First-principles data

| crystal | space group | method | formation enthalpy [eV/atom] |
|---|---|---|---|
| TlInCdGeSe4 | I222 | DFT-HSE06 | -0.5 |